Task: estimate the r2SCAN result for VMnPtGa (F-43m).
Answer: 400–700 nm absorption cross section per volume of a sphere in water in the small-particle limit 11 μm²/μm³ and 700–1350 nm absorption cross section per volume of a sphere in water in the small-particle limit 7.2 μm²/μm³

Q: What does r2SCAN give for La2NiPdP2 (P-6m2)?
A: The magnitude of C_Q(Ni) is 30.2 MHz and the maximum nickel nuclear quadrupole resonance (NQR) frequency is 15.1 MHz.

Q: What does r²SCAN+U give for Sr6PuO8 (Fm-3m)?
A: The mean Bader charge on strontium atoms is 1.56 e, the mean Bader charge on plutonium atoms is 2.29 e and the mean Bader charge on oxygen atoms is -1.45 e.

Task: estimate the r2SCAN result for Sc4Rh3Ag (P4/mmm).
Answer: single-crystal elastic constant C11 211 GPa, single-crystal elastic constant C12 85.3 GPa, single-crystal elastic constant C13 89.5 GPa, single-crystal elastic constant C33 178 GPa, single-crystal elastic constant C44 51.9 GPa and single-crystal elastic constant C66 43.4 GPa